First-principles data

| formula | space group | system | method | computed smallest direct gap [eV] |
|---|---|---|---|---|
| rhombohedral GaAl4P2Sb3 | R3m | (11-20) face, slab thickness = 8.3 Å | DFT (PBEsol) | 1.055 |